Formula & Symmetry & Case & Theory & Result & measured \\
\hline
bcc In(001) & - & slab thickness = 9.5 Å & DFT (PBE) & surface formation energy 0.36 J/m² & In (I4/mmm): mean surface energy = 0.63 J/m² (generally measured just below melting point) \\
ordered Hf$_{0.5}$Zr$_{0.5}$O$_{2}$ & P$\bar{4}$m2 & neutral point defect V$_\text{Hf}$, biaxial ε$_{∥}$ = +2.4% on (001), 48 atoms/cell & DFT-LDA & net spin magnetic moment per cell 4 μ_B; highest spin moment of any atom 0.514 μ_B & - \\